We ran DD-PBE0 on HSE06 geometries on a Ca substitutional on Ga adjacent to a Fe substitutional on Ga in β-Ga$_2$O$_3$ (C2/m) (defect charge +1, S = 3/2, Ga positions (6 × O, d$_{avg}$ = 2.00 Å) and (6 × O, d$_{avg}$ = 2.00 Å), ~C1 point symmetry) (remark: the ground state is unsure) and found that its net spin on all the Ca atoms is 0.00 electrons, its net spin on all the Fe atoms is 2.84 electrons, its net spin on all the Ga atoms is 0.02 electrons and its net spin on all the O atoms is 0.14 electrons. We ran PBEsol on HSE06 geometries on a Ca substitutional on Hf adjacent to a Ta substitutional on Hf in baddeleyite-type HfO$_2$ (defect charge -2, electron spin 1/2, point symmetry ~C1) and found that its net spin on all the Ca atoms is 0.00 electrons, its net spin on all the Hf atoms is 0.17 electrons, its net spin on all the O atoms is 0.30 electrons and its net spin on all the Ta atoms is 0.53 electrons.